Simulation summary

When a surface N atom (bonded to 2 H and Si, and to Hf of the adsorbate; donating 2 H bonds to N; level with the adsorbate-free surface's top heavy atom) beside intact adsorbed HfBr4 on β-Si₃N₄(0001) surface with 6.0 NH₂ and 6.0 NH groups per nm² (coverage 0.67 × 10¹⁴ cm⁻²) is calculated with HSE06 ΔSCF on r2SCAN+rVV10 geometries (remark: its lab check passed, but had no case like this), the N 1s core-level binding energy (CLBE, from the surface's pre-adsorption vacuum level, aligned to one measured peak) is 402.88 eV and the nitrogen 1s core-electron binding energy shift (ΔCEBE) from the same level in the substrate is 2.44 eV.

When an N atom (bonded to 2 N, and to Mo of the surface) of intact adsorbed benzotriazole on uncovered (110) face of molybdenum (coverage 0.89 × 10¹⁴ cm⁻²) is calculated with RPBE ΔSCF on r2SCAN+rVV10 geometries (remark: its lab check passed, but had no case like this), the N 1s XPS peak position on a Fermi-referenced binding-energy scale calibrated with one measured line is 399.11 eV.

We ran HSE06 ΔSCF on r2SCAN+rVV10 geometries on an N atom (in C8H18MoN2; bonded to C and Mo; one of 2 alike) of the adsorbed product of the step O-H* + O-Mo(NtBu)2(NMe2)* → (O)2Mo(NtBu)2* + HNMe2 (earlier: Mo(NtBu)2(NMe2)2 binds at O-H and loses NMe2 as HNMe2) on a-SiO₂ (4.1 OH/nm²) (coverage 0.69 × 10¹⁴ cm⁻²) (remark: its lab check passed, but had no case like this; one small patch, and a learned potential made the glass; the surface is metastable, as it has a lower form; the product may have lower forms) and found that its N 1s core-level binding energy (CLBE, from the surface's pre-adsorption vacuum level, aligned to one measured peak) is 403.34 eV.

We ran RPBE ΔSCF on r2SCAN+rVV10 geometries on an N atom (in C6H18N3Si; bonded to 2 C and Si, and to Ir of the surface; one of 2 alike) of reacted SiH(NMe2)3 (split into C6H18N3Si (on Ir) and H (on Ir)) on uncovered (111) face of iridium (coverage 0.98 × 10¹⁴ cm⁻²) (remark: its lab check passed, but had no case like this; other products may be lower) and found that its N 1s XPS peak position on a Fermi-referenced binding-energy scale calibrated with one measured line is 399.15 eV.

We ran HSE06 ΔSCF on r2SCAN+rVV10 geometries on an N atom (bonded to 2 C and Zr; accepting an H bond from O) of intact adsorbed Zr(NMe2)4 on a-HfO₂ (6.7 OH/nm²) (coverage 0.84 × 10¹⁴ cm⁻²) (remark: its lab check passed, but had no case like this; one small patch, and a learned potential made the glass; at best metastable, as a reacted form is lower; a bond of the surface opens) and found that its N 1s core-level binding energy (CLBE, from the surface's pre-adsorption vacuum level, aligned to one measured peak) is 402.69 eV.

When an N atom (in C3H10AlN; bonded to 3 C and Al) of reacted AlH3(NMe3) (split into C3H11AlN (on Ni and Si) and H (on Si)) on pristine NiSi(010) in the Pnma setting with b as the smallest lattice parameter (coverage 0.89 × 10¹⁴ cm⁻²) is calculated with RPBE ΔSCF on r2SCAN+rVV10 geometries (remark: its lab check passed, but had no case like this; the thin slab distorts; the surface is metastable, as it has a lower form; other products may be lower; the hole is probably overscreened in this small cell), the N 1s XPS peak position on a Fermi-referenced binding-energy scale calibrated with one measured line is 401.43 eV.

We ran PBEsol ΔSCF on r2SCAN+rVV10 geometries on an N atom (bonded to 2 H and C, and to Al of the surface) of intact adsorbed BuNH2 on a-Al₂O₃ (7.2 OH/nm²) (coverage 0.90 × 10¹⁴ cm⁻²) (remark: one small patch, and a learned potential made the glass; the surface is metastable, as it has a lower form) and found that its N 1s core-level binding energy (CLBE, from the surface's pre-adsorption vacuum level, aligned to one measured peak) is 405.97 eV.

We ran PBEsol ΔSCF on r2SCAN+rVV10 geometries on an N atom (bonded to H and 2 C) of intact adsorbed imidazole on clean TiN(100) surface (coverage 0.86 × 10¹⁴ cm⁻²) (remark: its lab check passed, but had no case like this; the hole is probably overscreened in this small cell; a charge-transfer final state, so the main line may lie higher) and found that its N 1s XPS peak position on a Fermi-referenced binding-energy scale calibrated with one measured line is 401.89 eV and its nitrogen 1s core-electron binding energy shift (ΔCEBE) from the same level in the substrate is 4.45 eV.

We ran HSE06 ΔSCF on an added N atom (bonded to 1 Zn at 1.93 Å, 1 Ga at 1.94 Å and 2 Al at 1.95 to 2.03 Å; 1.2 Å into the amorphous Al2O3 from the interface) at an O vacancy with 2 N in place of 2 O beside it (charge 0; 1.3 Å into the amorphous Al2O3 from the interface) in a stack of a-Al₂O₃-coated a-InGaZn₄O₇ (remark: atoms' shifts narrowly missed their lab check; one small model of the interface; includes a wider rearrangement of the stack; atoms move off their sites) and found that its E_B(N 1s) with respect to the VBM of a-InGaZn₄O₇, calibrated with a single experimental peak is 394.07 eV.

When an N atom (bonded to 2 C) of gaseous pyridine (molecule in vacuo) is calculated with HSE06 ΔSCF on r2SCAN+rVV10 geometries, the N 1s BE (vs. E_vac, one-point calibration to experiment) is 404.61 eV and the N 1s binding energy shift relative to N bonded to 3 H in gas-phase NH₃ is -0.91 eV.

We ran PBEsol ΔSCF on r2SCAN+rVV10 geometries on a surface N atom (bonded to 3 Al, and to Si of the adsorbate; 0.2 Å above the adsorbate-free surface's top heavy atom) beside reacted SiCl4 (split into Cl3Si (on Al and N) and Cl (on Al)) on clean AlN(10-10) surface (coverage 1.08 × 10¹⁴ cm⁻²) (remark: its lab check passed, but had no case like this; other products may be lower) and found that its N 1s core-level binding energy (CLBE, from the surface's pre-adsorption vacuum level, aligned to one measured peak) is 402.77 eV and its nitrogen 1s core-electron binding energy shift (ΔCEBE) from the same level in the substrate is 1.41 eV.

We ran PBEsol ΔSCF on r2SCAN+rVV10 geometries on an N atom (in C12H30HfN3; bonded to 2 C and Hf; one of 3 alike) of the adsorbed product of the step Si-H* + Hf(NEt2)4 → Si-Hf(NEt2)3* + HNEt2 on Si(100)-(2×1), with one H on each dimer atom (coverage 0.85 per nm²) (remark: its lab check passed, but had no case like this; the product may have lower forms) and found that its N 1s core-level binding energy (CLBE, from the surface's pre-adsorption vacuum level, aligned to one measured peak) is 402.79 eV.

When a surface N atom (bonded to H and 3 Ga; level with the adsorbate-free surface's top heavy atom) beside reacted acetic acid (split into C2H3O2 (on Ga) and H (on N)) on clean GaN(10-10) surface (coverage 1.01 × 10¹⁴ cm⁻²) is calculated with HSE06 ΔSCF on r2SCAN+rVV10 geometries (remark: its lab check passed, but had no case like this; other products may be lower), the N 1s core-level binding energy (CLBE, from the surface's pre-adsorption vacuum level, aligned to one measured peak) is 402.92 eV and the nitrogen 1s core-electron binding energy shift (ΔCEBE) from the same level in the substrate is 1.14 eV.

We ran PBEsol ΔSCF on r2SCAN+rVV10 geometries on an N atom (bonded to 2 C and W; one of 2 alike) of gaseous bis(tert-butylimido)bis(dimethylamido)tungsten (W(NtBu)2(NMe2)2) (molecule in vacuo) (remark: its lab check passed, but lacked some of these elements) and found that its N 1s BE (vs. E_vac, one-point calibration to experiment) is 403.49 eV and its N 1s binding energy shift relative to N bonded to 3 H in gas-phase NH₃ is -2.03 eV.

When the mean line of the regular N atoms inside the electrode in a stack of TiN(001)/a-Al₂O₃/TiN(001) MIM structure is calculated with r2SCAN ΔSCF (remark: one small model of the interface; the stack has a lower, rebuilt form), the Fermi-level-referenced N 1s binding energy (calibrated with one measured line) is 397.13 eV.

When an N atom (in C2H6N; bonded to 2 C, and to In of the surface) of the adsorbed product of the step SiMe3(NMe2) → SiMe3* + NMe2* on clean InP(110) surface (coverage 0.68 × 10¹⁴ cm⁻²) is calculated with HSE06 ΔSCF on r2SCAN+rVV10 geometries (remark: its lab check passed, but had no case like this; the product may have lower forms), the N 1s core-level binding energy (CLBE, from the surface's pre-adsorption vacuum level, aligned to one measured peak) is 401.65 eV.

When an N atom (bonded to 2 C and Si; one of 2 alike) of intact adsorbed SiMe2(NMe2)2 on (0001) face of ruthenium with 25% of its hcp hollows filled by oxygen in a 2×2 superstructure (coverage 0.99 × 10¹⁴ cm⁻²) is calculated with RPBE ΔSCF on r2SCAN+rVV10 geometries (remark: its lab check passed, but had no case like this), the N 1s XPS peak position on a Fermi-referenced binding-energy scale calibrated with one measured line is 398.45 eV.

When an N atom (in C2H6N; bonded to 2 C, and to 2 Cu of the surface) of the adsorbed product of the step SiMe3(NMe2) → SiMe3* + NMe2* on bare Cu(111) (coverage 1.14 per nm²) is calculated with r2SCAN ΔSCF on r2SCAN+rVV10 geometries (remark: its lab check passed, but had no case like this; the product may have lower forms), the N 1s XPS peak position on a Fermi-referenced binding-energy scale calibrated with one measured line is 397.62 eV.

We ran LAK ΔSCF on r2SCAN geometries on an added N atom (bonded to 1 Ti at 2.09 Å and 4 Hf at 2.18 to 2.38 Å; 2.1 Å into the monoclinic HfO2(010) from the electrode's outer plane) at interstitial N (2.1 Å into the monoclinic HfO2(010) from the electrode's outer plane) in a stack of MIM structure with a monoclinic HfO₂(010) dielectric and TiN(001) electrodes (remark: atoms' shifts narrowly missed their lab check; one small model of the interface; the stack has a lower, rebuilt form; includes a wider rearrangement of the stack; atoms move off their sites) and found that its Fermi-level-referenced N 1s binding energy (calibrated with one measured line) is 396.57 eV and its N 1s BE shift vs. the mean BE inside the defect-free electrode is -0.40 eV.

We ran RPBE ΔSCF on r2SCAN+rVV10 geometries on an N atom (in C6H18N3Si; bonded to 2 C and Si, and to Si of the surface; one of 2 alike) of reacted SiH(NMe2)3 (split into C6H18N3Si (on Co and Si) and H (on Co)) on CoSi₂(111) (bare, Si-Co-Si termination) (coverage 0.91 × 10¹⁴ cm⁻²) (remark: its lab check passed, but had no case like this; other products may be lower) and found that its N 1s XPS peak position on a Fermi-referenced binding-energy scale calibrated with one measured line is 399.61 eV.

When an N atom (bonded to 3 W of the surface) of reacted NF3 (split into N (on W) and 3 × F (on W)) on uncovered (110) face of tungsten (coverage 0.88 × 10¹⁴ cm⁻²) is calculated with PBEsol ΔSCF on r2SCAN+rVV10 geometries (remark: its lab check passed, but had no case like this; other products may be lower), the N 1s XPS peak position on a Fermi-referenced binding-energy scale calibrated with one measured line is 396.58 eV.

When an N atom (bonded to 2 C and Hf) of intact adsorbed Hf(NMe2)4 on pristine surface of amorphous InGaZnO₄ (coverage 0.86 × 10¹⁴ cm⁻²) is calculated with r2SCAN ΔSCF on r2SCAN+rVV10 geometries (remark: its lab check passed, but had no case like this; one small patch, and a learned potential made the glass; partly dissociated, with a bond stretched by over 18%), the N 1s core-level binding energy (CLBE, from the surface's pre-adsorption vacuum level, aligned to one measured peak) is 403.63 eV.